Crystal, System, Method, Remark, Electric quadrupole coupling constant C_Q of the ²H nucleus [MHz], Quadrupolar asymmetry
low-density non-crystalline InGaZnO4 (mass density 5.24 g/cm³), "H atom (of a hydroxyl; nearest O at 0.974 and 1.96 Å; its O has Ga at 2.00 Å (which has 5 O), In at 2.16 Å (5 O)) at interstitial H (charge -1; as a hydroxyl; nearest metals Ga at 2.5 Å, Ga at 2.7 Å, In at 2.7 Å, Ga at 3.3 Å and Zn at 3.3 Å)", LAK on r2SCAN geometries, "such values missed their lab check, which had only other elements; a learned potential made the glass; metals trap two of the electrons, and in HSE06 such forms are almost never as stable as charge +1; includes a lasting rearrangement of the glass", 0.265, 0.07